Computed values

Task: estimate the HSE06 result for a-Al$_{2}$O$_{3}$/a-InGaZn$_{4}$O$_{7}$ interface with a nearby oxygen vacancy (interface 1, depth 0.1 Å into a-Al$_{2}$O$_{3}$, CN(Al) = 2, CN(Zn) = 2) (remark: one site in one model; this method missed its lab check).
Answer: a$_{iso}$ (67Zn, atom with the most spin, q = +1) 381.3 MHz